Calculated properties

When a neutral Sc atom interacting with a neutral Cs atom in vacuum (lowest state found, E_int/V_nn, with V_nn the nuclear repulsion energy) is calculated with scalar-relativistic r2SCAN (remark: not checked against measurements), the screening function (0.25 Å apart) is 0.174, the screening function (0.3 Å apart) is 0.134, the screening function (0.35 Å apart) is 0.106, the screening function (0.4 Å apart) is 0.0854, the screening function (0.45 Å apart) is 0.0702 and the screening function (0.5 Å apart) is 0.0578.
We ran transition-state theory on rev-vdW-DF2//r2SCAN+rVV10 on tricarbonyl(trimethylenemethane)ruthenium adsorbed on a full inhibitor layer of butylphosphonic acid (bound by BuPO3H2 + OH* → PC4H10O3* + H2O; 1.4 per nm²), less one molecule per cell, on a-WO₃ surface (4.1 OH nm⁻²) representing the native oxide of tungsten (lateral cell area 1.46 nm², under 10 Pa of gas) (remark: not checked against measurements; one patch of a glass that a learned potential made; with estimated vibrations) and found that its log10 of the equilibrium fractional coverage by the intact molecule, ignoring reactions (250 °C) is -8.5.